Computed values

When O₆RuSrTe [P312, no. 149] is calculated with DFT (r2SCAN), the atomic volume is 14 Å³/atom.

When a two-dimensional structure of C₂N₂H₅Cl [Cmc2₁, no. 36] (1L) is calculated with rSCAN (remark: doubtful), the electron affinity is 2.3 eV.